First-principles data

MgZnSe2 (space group P-4m2, No. 115), Ir_Zn, ordered alloy / r2SCAN+rVV10 (remark: the spin is unsure) / m_loc(Ir), q = 0, PAW-sphere projection: 1.81 μ_B / m_loc(Ir), q = -1, PAW-sphere projection: 1.22 μ_B